Formula; Case; Method; Bond length from Zr to the ligand's alcohol O [angstrom]; Zr–O(hydroxide) bond distance [angstrom]; Shortest bond distance between zirconium and an aqua ligand [angstrom]; Longest Zr–O(aqua) distance [angstrom]
[Zr(C2H5O2)(OH)(H2O)5]²⁺(aq); "distorted capped octahedral, singlet, ligand bound by 1 alcohol O, protonated at alcohol O; ligand, in any protonation state: ethylene glycol"; B3LYP-D4/C-PCM with no outer waters; 1.934; 1.990; 2.307; 2.464